Computed values

Calculations on SnSe2 (No. 29) with r2SCAN+rVV10 yield a theoretical density of 5.02 g/cm3, a decomposition energy (negative if stable) of 75 meV/atom and a cohesive energy per atom of 3.33 eV/atom. As measured, SnSe2 (P-3m1) has a cohesive energy of 3.03 eV per atom (heats of formation). As measured, SnSe2 (trigonal, P-3m1) has a density of 6.01 g/cm³. With r²SCAN, we obtain for Ti4Sn2O9 (No. 5) a theoretical density of 4.41 g/cm3 and a cohesive energy per atom of 6.13 eV/atom. With r2SCAN+rVV10, we obtain for SrSmSbS4 (Pnma) a theoretical density of 4.81 g/cm3 and a decomposition energy (negative if stable) of -7 meV/atom. With GGA-PBEsol, we obtain for Ta3AuC2Sb (P21/m) a theoretical density of 14.16 g/cm3, a decomposition energy (negative if stable) of 7 meV/atom and an electronic DOS g(E_F) of 0.36 per eV per atom. Calculations on K3DyMgHfO6 (P6322) with HSE yield a theoretical density of 5.55 g/cm3 and a decomposition energy (negative if stable) of 37 meV/atom. Calculations on Bi2Mg8O11 (No. 4) with r2SCAN+U yield a theoretical density of 5.58 g/cm3 and a decomposition energy (negative if stable) of 37 meV/atom. Calculations on TiTa5Re10N24 (No. 12) with GGA-PBEsol yield a theoretical density of 12.06 g/cm3, a decomposition energy (negative if stable) of -12 meV/atom and an electronic DOS g(E_F) of 0.30 per eV per atom. With r²SCAN, we obtain for Ti13Ir8Sn3O4 (No. 166) a theoretical density of 10.59 g/cm3, a cohesive energy per atom of 6.31 eV/atom and an electronic DOS g(E_F) of 0.527 per eV per atom. Calculations on Li2CdGeSe4 (No. 31) with r2SCAN+rVV10 yield a theoretical density of 4.39 g/cm3, a decomposition energy (negative if stable) of -22 meV/atom and a cohesive energy per atom of 3.30 eV/atom. In experiments on Li2CdGeSe4 (orthorhombic), the density is 4.357 g/cm³ (X-ray density). With r²SCAN, we obtain for MoN2 (P-6m2) a theoretical density of 7.26 g/cm3 and a cohesive energy per atom of 5.47 eV/atom. With r2SCANh, we obtain for Sr16PtSn7O32 (No. 10) a theoretical density of 5.95 g/cm3. With r2SCAN+rVV10, we obtain for K2MgSe2 (No. 72) a theoretical density of 2.85 g/cm3, a decomposition energy (negative if stable) of -30 meV/atom and a cohesive energy per atom of 3.27 eV/atom. With r2SCAN+rVV10, we obtain for SmP3O9 (C2221) a theoretical density of 3.82 g/cm3 and a decomposition energy (negative if stable) of -8 meV/atom. Calculations on Zr2GeSiTe2 (P-4m2) with r²SCAN yield a theoretical density of 6.33 g/cm3, a decomposition energy (negative if stable) of 3 meV/atom, a cohesive energy per atom of 4.97 eV/atom and an electronic DOS g(E_F) of 0.22 per eV per atom. With r²SCAN, we obtain for Ta3O7I (Cmcm) a theoretical density of 7.39 g/cm3, a decomposition energy (negative if stable) of 24 meV/atom and a cohesive energy per atom of 6.89 eV/atom. With r2SCAN+rVV10, we obtain for LiBaAgTe2 (No. 119) a theoretical density of 5.85 g/cm3, a decomposition energy (negative if stable) of 26 meV/atom and a cohesive energy per atom of 3.60 eV/atom. With r2SCAN+rVV10, we obtain for NaLiMgSn2Se4 (R3m) a theoretical density of 4.54 g/cm3, a decomposition energy (negative if stable) of 45 meV/atom and a cohesive energy per atom of 3.43 eV/atom. Calculations on Ir2HgAl3 (No. 129) with r²SCAN yield a theoretical density of 11.85 g/cm3, a decomposition energy (negative if stable) of 245 meV/atom, a cohesive energy per atom of 4.79 eV/atom and an electronic DOS g(E_F) of 0.42 per eV per atom. Calculations on LaAc4Ni2Pd2In (No. 10) with r²SCAN yield a theoretical density of 9.01 g/cm3, a cohesive energy per atom of 4.29 eV/atom and an electronic DOS g(E_F) of 0.747 per eV per atom. With r2SCAN+rVV10, we obtain for Mg3VS4 (R-3m) a theoretical density of 3.07 g/cm3, a decomposition energy (negative if stable) of 34 meV/atom and a cohesive energy per atom of 4.41 eV/atom. With r²SCAN, we obtain for Ti3Cu2Ga (No. 227) a theoretical density of 6.32 g/cm3, a decomposition energy (negative if stable) of 71 meV/atom, a cohesive energy per atom of 4.34 eV/atom and an electronic DOS g(E_F) of 0.81 per eV per atom. With r2SCAN+rVV10, we obtain for KSc21Te32 (No. 10) a theoretical density of 5.16 g/cm3, a decomposition energy (negative if stable) of 28 meV/atom and a cohesive energy per atom of 4.56 eV/atom. Calculations on PuBN2 (No. 167) with r²SCAN yield a theoretical density of 9.85 g/cm3 and a cohesive energy per atom of 6.17 eV/atom. Calculations on Mg2Fe3Ni9P7 (No. 11) with r²SCAN yield a theoretical density of 6.40 g/cm3, a decomposition energy (negative if stable) of -34 meV/atom, a cohesive energy per atom of 4.52 eV/atom and an electronic DOS g(E_F) of 0.46 per eV per atom.